Simulation summary

HSE06 on r2SCAN geometries predicts that an O atom (bonded to 1 In and 2 Ga; 3.63 Å from the defect) at an O vacancy holding two H (charge 0; as two H on metals; the missing O was bonded to 2 In and 2 Zn; nearest metals In at 2.0 Å, Zn at 2.2 Å, In at 2.3 Å, Zn at 2.5 Å and Zn at 3.5 Å) in amorphous InGaZnO4 of low density (5.53 g/cm³) (remark: such values missed their lab check; a learned potential made the glass) has a ¹⁷O quadrupole coupling constant (C_Q) of 4.20 MHz.